- TiTcSi (space group No. 189): r2SCAN meta-GGA density ρ 6.78 g/cc, formation energy ΔE_cp relative to the most competing phases -234 meV atom⁻¹, cohesive energy per atom 6.10 eV/atom, D(E_F) 0.26 per eV per atom
- Ag3AuTe2 (space group No. 7): r2SCAN+rVV10 density ρ 8.87 g/cc, formation energy ΔE_cp relative to the most competing phases 22 meV atom⁻¹, cohesive energy per atom 3.11 eV/atom; vs observed: Ag3AuTe2 (petzite, cubic, I4132): density 9.214 g/cm³ (298 K, X-ray density)
- CaCu5-type YNi5: r2SCAN+rVV10 density ρ 8.08 g/cc, formation energy ΔE_cp relative to the most competing phases -33 meV atom⁻¹, cohesive energy per atom 5.10 eV/atom, D(E_F) 0.71 per eV per atom; vs observed: density 7.76 g/cm³ (CaCu5 type, X-ray density from lattice constants)
- cubic ReO3 (space group Pm-3m): r2SCAN meta-GGA density ρ 7.40 g/cc, formation energy ΔE_cp relative to the most competing phases -124 meV atom⁻¹, cohesive energy per atom 5.78 eV/atom, D(E_F) 0.21 per eV per atom; vs observed: density 7.43 g/cm³